{"formula": "ZrTaIr2Si2", "sg": "Pmn21", "xc": "GGA-PBEsol", "volume [Å³/atom]": 15.1}
{"formula": "ordered AlTe₀.₅Se₀.₅", "case": "neutral Te vacancy defect (Vac_Te) in a sheet, 36-atom cell, from the pure elements", "xc": "LDA", "remark": "doubtful: it includes the strain energy of another functional's geometry", "defect formation energy [eV]": 2.19}
{"formula": "RuO2", "sg": "P42/mnm", "xc": "r²SCAN+rVV10", "density of states within about 0.4 eV of the Fermi level [states/eV per atom]": 0.569}
{"formula": "Hf3SSe5", "sg": "Cm", "xc": "PET-OMAD-S+D3(BJ) (machine-learned potential)", "energy of formation [eV/atom]": -1.37}